Calculated properties

[harmonic transition-state theory on rev-vdW-DF2] the reaction MoO2(NH)Cl2* → MoO2Cl2* + NH* on Mo/N-terminated β-Mo2N(001) (remark: this method missed its lab check on barriers): log10 of the forward rate constant in s⁻¹ at 200 °C = -1.0, log10 of the forward rate constant in s⁻¹ at 300 °C = 1.4, log10 of the forward rate constant in s⁻¹ at 400 °C = 3.1, log₁₀(k_−1/s⁻¹), reverse step, per site with θ = 1 for each reacting adsorbate, T = 300 °C = -10.7
[harmonic transition-state theory on r2SCAN+rVV10//rev-vdW-DF2] reaction of adsorbed H2O with adsorbed O to form 2 adsorbed OH on silicon-terminated NbSi2(10-12) (remark: the same calculation in rev-vdW-DF2 missed its lab check on barriers; the surface itself rearranges): log10(kf/s⁻¹) at 200 °C, per site at unit coverages = 10.3, log10(kf/s⁻¹) at 300 °C, per site at unit coverages = 10.5, log10(kf/s⁻¹) at 400 °C, per site at unit coverages = 10.6